DFT results

| Compound | Space group | Theory | Remark | Shear modulus (Hill average) [GPa] | Young's modulus (Hill average) [GPa] | Elastic constant C11 [GPa] | Elastic constant C12 [GPa] | Elastic constant C13 [GPa] | Elastic constant C33 [GPa] |
|---|---|---|---|---|---|---|---|---|---|
| tetragonal CuAg | P4/mmm, #123 | EAM (force field) | doubtful: it relaxed to a cell whose proportions differ from the given one's by over 8% | 46.15 | 124.6 | 272.5 | 71.20 | 109.9 | 149.1 |